crystal  space group  system  functional  result
TiSnS2Se2  Imm2  In substituting for Ti, 1 in 6  r2SCAN+rVV10  substitution energy 2.82 eV
SnHfS$_{3}$  Pnma, #62  -  CAM-B3LYP  calculated band gap 4.71 eV
SbSe  C2/m, #12  ultrathin sheet, 2 layers  r2SCAN+D3(BJ)  cleavage energy 0.39 J/m2
La$_{3}$RhPt$_{2}$In$_{3}$  P31m, #157  Pb substitutional on In, 1 in 9  PBEsol  substitution energy 0.14 eV